{"compound": "Cd6S5Se", "space_group": "P31m", "method": "mBEEF", "hole eff. mass (directional harmonic avg.) [mₑ]": 0.451}